Simulation summary

r2SCAN+rVV10 predicts that Sc4Ba3O9 (R-3) has a calculated density of 5.36 g/cc, an energy relative to competing phases of -20 meV atom⁻¹ and an E_coh of 6.67 eV/atom.

r2SCAN meta-GGA predicts that MoGeSi (P4/nmm) has a calculated density of 7.26 g/cc, an E_coh of 5.03 eV/atom and a total DOS at the Fermi energy of 0.117 per eV per atom.

r2SCAN meta-GGA predicts that BaSc8As4Se6 (P21/m) has a calculated density of 4.70 g/cc, an energy relative to competing phases of 16 meV atom⁻¹, an E_coh of 5.06 eV/atom and a total DOS at the Fermi energy of 0.26 per eV per atom.

r2SCAN meta-GGA predicts that FeMo20Si42 (P2) has a calculated density of 6.27 g/cc, an energy relative to competing phases of 52 meV atom⁻¹ and an E_coh of 5.38 eV/atom.

r2SCAN meta-GGA predicts that Gd2Pb2O7 (Fd-3m) has a calculated density of 9.00 g/cc, an energy relative to competing phases of -65 meV atom⁻¹ and an E_coh of 5.33 eV/atom.

r2SCAN meta-GGA predicts that BaNb2O5 (Cmmm) has a calculated density of 6.51 g/cc, an energy relative to competing phases of 29 meV atom⁻¹, an E_coh of 6.63 eV/atom and a total DOS at the Fermi energy of 0.22 per eV per atom.

r2SCAN meta-GGA gives Os2RuZr3B3 (Pmma) a calculated density of 10.89 g/cc, an E_coh of 7.19 eV/atom and a total DOS at the Fermi energy of 0.20 per eV per atom.

r2SCAN meta-GGA predicts that Ti2Mn6N7 (P4/mmm) has a calculated density of 5.97 g/cc, an energy relative to competing phases of 29 meV atom⁻¹, an E_coh of 5.07 eV/atom and a total DOS at the Fermi energy of 0.38 per eV per atom.

r2SCAN meta-GGA predicts that ordered Hf0.5Ti0.5O2 (I41md) has a calculated density of 7.00 g/cc, an energy relative to competing phases of 50 meV atom⁻¹ and an E_coh of 7.25 eV/atom. Experiment gives Hf0.5Ti0.5O2 (Pbcn) a density of 7.21 g/cm³.

r2SCAN meta-GGA predicts that zirconium nickel stannide half-Heusler has a calculated density of 7.81 g/cc, an energy relative to competing phases of -204 meV atom⁻¹ and an E_coh of 5.29 eV/atom. As measured, it has a density of 7.81 g/cm³ (MgAgAs type, X-ray density, X-ray powder diffraction).

r2SCAN meta-GGA gives CaIr2O4 (Fd-3m) a calculated density of 8.97 g/cc, an energy relative to competing phases of 196 meV atom⁻¹ and an E_coh of 5.32 eV/atom.

r2SCAN+rVV10 predicts that Al5NaGe (P4/nmm) has a calculated density of 3.05 g/cc, an energy relative to competing phases of 43 meV atom⁻¹, an E_coh of 3.48 eV/atom and a total DOS at the Fermi energy of 0.29 per eV per atom.

r2SCAN meta-GGA gives Pr3AsO6 (Pc) (no spin) a calculated density of 6.16 g/cc.

r2SCAN meta-GGA predicts that Nb5TiC3 (P31m) has a calculated density of 7.27 g/cc, an energy relative to competing phases of 23 meV atom⁻¹, an E_coh of 7.24 eV/atom and a total DOS at the Fermi energy of 0.49 per eV per atom.

r2SCAN meta-GGA predicts that ReOs (Pmma) has a calculated density of 21.84 g/cc, an energy relative to competing phases of -16 meV atom⁻¹, an E_coh of 7.82 eV/atom and a total DOS at the Fermi energy of 0.65 per eV per atom.

r2SCAN+rVV10 predicts that WLi2SiN4 (I-42m) has a calculated density of 5.41 g/cc, an energy relative to competing phases of 137 meV atom⁻¹ and an E_coh of 5.34 eV/atom.

r2SCAN meta-GGA predicts that Sc10GeN9 (P4mm) (nonmagnetic calculation) has a calculated density of 4.22 g/cc, an E_coh of 6.23 eV/atom and a total DOS at the Fermi energy of 0.327 per eV per atom.

r2SCAN+rVV10 predicts that Hf2CsTe3Se (P21/m) has a calculated density of 6.35 g/cc, an energy relative to competing phases of -12 meV atom⁻¹, an E_coh of 4.70 eV/atom and a total DOS at the Fermi energy of 0.35 per eV per atom.

r2SCAN+rVV10 predicts that TeS2 (P-3) has a calculated density of 4.16 g/cc, an energy relative to competing phases of 54 meV atom⁻¹ and an E_coh of 2.81 eV/atom.

r2SCAN meta-GGA gives TaSr2Na3O6 (Fddd) a calculated density of 5.08 g/cc, an energy relative to competing phases of 18 meV atom⁻¹ and an E_coh of 5.31 eV/atom.

r2SCAN+rVV10 gives V8Al6NiMgO32 (R3) a calculated density of 3.27 g/cc, an energy relative to competing phases of 134 meV atom⁻¹ and an E_coh of 5.93 eV/atom.

r2SCAN+rVV10 gives PtNa3 (P63/mmc) a calculated density of 4.72 g/cc, an energy relative to competing phases of 114 meV atom⁻¹, an E_coh of 2.41 eV/atom and a total DOS at the Fermi energy of 0.37 per eV per atom.

r2SCAN+rVV10 predicts that Mg2CaLi2ON2 (R-3m) has a calculated density of 2.71 g/cc, an energy relative to competing phases of 64 meV atom⁻¹ and an E_coh of 4.06 eV/atom.

r2SCAN+rVV10 gives In5La2Te2 (I4/mmm) a calculated density of 6.85 g/cc, an energy relative to competing phases of 31 meV atom⁻¹, an E_coh of 3.80 eV/atom and a total DOS at the Fermi energy of 0.33 per eV per atom.

r2SCAN meta-GGA predicts that Ba2Hg5In (Pmmn) has a calculated density of 9.37 g/cc, an energy relative to competing phases of 36 meV atom⁻¹, an E_coh of 1.57 eV/atom and a total DOS at the Fermi energy of 0.58 per eV per atom.

r2SCAN+rVV10 gives HfTa3C3Bi2 (P3m1) a calculated density of 13.22 g/cc, an E_coh of 7.19 eV/atom and a total DOS at the Fermi energy of 0.352 per eV per atom.

r2SCAN meta-GGA gives Ga4Cd2Y3Si2 (P-3m1) a calculated density of 5.80 g/cc, an energy relative to competing phases of 91 meV atom⁻¹, an E_coh of 3.73 eV/atom and a total DOS at the Fermi energy of 0.28 per eV per atom.

r2SCAN meta-GGA gives Y4ScPt3 (I4/mcm) a calculated density of 8.71 g/cc, an energy relative to competing phases of 44 meV atom⁻¹, an E_coh of 5.76 eV/atom and a total DOS at the Fermi energy of 1.11 per eV per atom.

GGA-PBEsol predicts that Zr2CuN2S2 (P2/m) has a calculated density of 5.32 g/cc, an energy relative to competing phases of 103 meV atom⁻¹ and a total DOS at the Fermi energy of 0.48 per eV per atom.

r2SCAN+rVV10 predicts that ZnCd2Te3 (Cc) has a calculated density of 5.77 g/cc, an energy relative to competing phases of 4 meV atom⁻¹ and an E_coh of 2.49 eV/atom.

r2SCAN meta-GGA predicts that Zr (R-3m) has a calculated density of 6.43 g/cc, an energy relative to competing phases of 43 meV atom⁻¹, an E_coh of 5.65 eV/atom and a total DOS at the Fermi energy of 1.02 per eV per atom. Measurements on Zr (α, A3, P63/mmc) find a cohesive energy of 145.5 kcal/mol (heat of sublimation at 298 K). Measurements on Zr (α, P63/mmc) find a density of 6.5 g/cm³.

r2SCAN meta-GGA gives spinel MgSc2Se4 (Fd-3m) a calculated density of 4.09 g/cc, an energy relative to competing phases of -6 meV atom⁻¹ and an E_coh of 4.67 eV/atom.